## AlAsB2P2 (Imm2, no. 44), +0.5% biaxial strain in the (100) plane
hybrid DFT (HSE06) results
calculated smallest valence-to-conduction band gap at the same k-point: 1.000 eV
strain energy: 0.728 meV per atom
mean biaxial stress (tension positive): 1.592 GPa

## AsS3Zn (C2/m, no. 12), +1.5% biaxial strain in the (001) plane
HSE06+D3 results
calculated smallest valence-to-conduction band gap at the same k-point: 2.878 eV
strain energy: 3.675 meV per atom
mean biaxial stress (tension positive): 2.027 GPa